Computed values

1. Hf4Fe4Au2Rh2AlIn3 [Fmm2]: PBEsol+DMFT max. long-lived d moment (PM state) 1.563 μB, max. d-shell μ_inst 2.145 μB, quasiparticle mass enhancement factor m*/mb 3.720
2. NbAuMg [P63/mmc]: DFT-r2SCAN C33 252.0 GPa, C44 18.35 GPa, Voigt-Reuss-Hill Poisson ratio ν_VRH 0.388, longitudinal wave speed cL in a polycrystal 4.132 km/s, aggregate shear-wave velocity VS 1.765 km/s, elastic-constant Debye temperature TD 228.8 K
3. TiAg [Pm3̄m, No. 221]: PET-OMat-S (machine-learned potential) Hill-averaged shear modulus GH 24.30 GPa, modulus of elasticity (Hill average) 67.65 GPa, C11 109.8 GPa, C12 102.0 GPa, C44 63.46 GPa, Voigt-Reuss-Hill Poisson ratio ν_VRH 0.392
4. Pb₄H₈N₂S₂ [C2/c, No. 15], keeping the Sn₄H₈N₂S₂ lattice: r²SCAN+rVV10 mean NN distance 1.545 Å, average distance from the Pb site to its 2 nearest neighbors 2.138 Å